Simulation summary

Ru(0001) with a 0.25 ML p(2×2) O overlayer in hcp hollow sites, reaction Pt(MeCp)Me3 → Pt(MeCp)Me2* + Me* (dissociative adsorption), 1.01 nm² cell
functional: r2SCAN+rVV10
Pt-C distance at the transition state (a bond that the reaction breaks): 2.38 Å
lower bound on the transition state's imaginary frequency: 322 cm-1